First-principles data

## antipolar Pbca ZrO2 co-doped with 3.12% Sc on the cation sublattice and 1.56% Cl on the anion sublattice, unstressed, disorder represented by a single Zr31ScO63Cl quasirandom cell
r2SCAN+rVV10 results
effective coordination of Cl atoms: 3.0
d_mean(Cl), bond length: 2.454 Å